Simulation summary

Cu6Y2B (space group Fm-3m) / GGA-PBEsol (remark: without LO-TO splitting) / highest phonon wavenumber at q = 0 (without LO–TO splitting): 397 cm-1
Al4N2PAs (space group Pm) / HSE (remark: without LO-TO splitting) / highest phonon wavenumber at q = 0 (without LO–TO splitting): 668 cm-1
Ta4CO (space group C2/m), on the lattice of Ta4CN / SevenNet-0 (machine-learned potential) (remark: without LO-TO splitting) / highest phonon wavenumber at q = 0 (without LO–TO splitting): 639 cm-1
SnIn2CaO6 (space group R3), pressurized to 3 GPa / GGA-PBEsol (remark: without LO-TO splitting) / highest phonon wavenumber at q = 0 (without LO–TO splitting): 611 cm-1